With r2SCAN, we obtain for the (100) facet of AlAuS2 (No. 33) (remark: on (100), next to Au) a DFT-r2SCAN reaction barrier for H2 dissociation starting from the free molecule and clean surface of 0.59 eV, an Ea(H2* dissociation, r2SCAN) of 0.65 eV, a r2SCAN transition-state energy for H2 dissociation of 0.59 eV and an energy of dissociatively adsorbed H2 with adjacent fragments, using the r²SCAN functional of 0.33 eV. Calculations on the (10-14) facet of C2CrTi (No. 166) with r2SCAN (remark: on (10−14), next to C and Ti) yield a DFT-r2SCAN reaction barrier for H2 dissociation starting from the free molecule and clean surface of 0.5 eV, an Ea(H2* dissociation, r2SCAN) of 0.65 eV, a r2SCAN transition-state energy for H2 dissociation of 0.50 eV and an energy of dissociatively adsorbed H2 with adjacent fragments, using the r²SCAN functional of 0.34 eV. Calculations on the (0001) facet of BHfHg (No. 164) with r2SCAN (remark: on (0001), next to Hg) yield a DFT-r2SCAN reaction barrier for H2 dissociation starting from the free molecule and clean surface of 0.92 eV, a r2SCAN transition-state energy for H2 dissociation of 0.92 eV and an energy of dissociatively adsorbed H2 with adjacent fragments, using the r²SCAN functional of 0.30 eV. Calculations on the (10-11) facet of Chevrel-phase Mo3Te4 with r2SCAN (remark: on (10−11), next to Mo) yield a DFT-r2SCAN reaction barrier for H2 dissociation starting from the free molecule and clean surface of 0.33 eV, an Ea(H2* dissociation, r2SCAN) of 0.78 eV and a r2SCAN transition-state energy for H2 dissociation of 0.33 eV. With r2SCAN, we obtain for the (113) facet of Au7CuInNb (No. 8) (remark: on the second side of (113), with the saddle 0.29 eV below the gas) a DFT-r2SCAN reaction barrier for H2 dissociation starting from the free molecule and clean surface of 0 eV. Calculations on the (111) facet of CeGeSn (No. 63) with r2SCAN (remark: on (111), next to Ce and Ge) yield a DFT-r2SCAN reaction barrier for H2 dissociation starting from the free molecule and clean surface of 0.54 eV, an Ea(H2* dissociation, r2SCAN) of 0.71 eV, a r2SCAN transition-state energy for H2 dissociation of 0.54 eV and an energy of dissociatively adsorbed H2 with adjacent fragments, using the r²SCAN functional of 0.52 eV. With r2SCAN, we obtain for the (001) facet of Rh2SnTe (No. 31) (remark: on the Te side of (001), with the saddle 0.39 eV below the gas) a DFT-r2SCAN reaction barrier for H2 dissociation starting from the free molecule and clean surface of 0 eV. Calculations on the (001) facet of Ge3S4Sc7 (No. 139) with r2SCAN (remark: on (001), next to Sc) yield a DFT-r2SCAN reaction barrier for H2 dissociation starting from the free molecule and clean surface of 1.86 eV, an Ea(H2* dissociation, r2SCAN) of 1.96 eV, a r2SCAN transition-state energy for H2 dissociation of 1.86 eV and an energy of dissociatively adsorbed H2 with adjacent fragments, using the r²SCAN functional of 1.66 eV. With r2SCAN, we obtain for the (310) surface of Ru3BiSb5 (Pmn21) (remark: on (310), with the saddle 0.70 eV below the gas) a DFT-r2SCAN reaction barrier for H2 dissociation starting from the free molecule and clean surface of 0 eV. Calculations on the (103) facet of InSY3 (No. 62) with r2SCAN (remark: on (103), with the saddle 0.08 eV below the gas) yield a DFT-r2SCAN reaction barrier for H2 dissociation starting from the free molecule and clean surface of 0 eV. With r2SCAN, we obtain for the (001) facet of C4CuN4Ni (No. 63) (remark: on (001), next to Cu and N) a DFT-r2SCAN reaction barrier for H2 dissociation starting from the free molecule and clean surface of 1.29 eV, an energy of dissociatively adsorbed H2 with adjacent fragments, using the r²SCAN functional of 1.19 eV and a r2SCAN transition-state energy for H2 dissociation of 1.29 eV. Calculations on the (100) facet of C4NbTi3 (No. 221) with r2SCAN (remark: on the TiC side of (100), next to C and Ti) yield a DFT-r2SCAN reaction barrier for H2 dissociation starting from the free molecule and clean surface of 0.56 eV, an Ea(H2* dissociation, r2SCAN) of 0.69 eV, a r2SCAN transition-state energy for H2 dissociation of 0.56 eV and an energy of dissociatively adsorbed H2 with adjacent fragments, using the r²SCAN functional of 0.48 eV.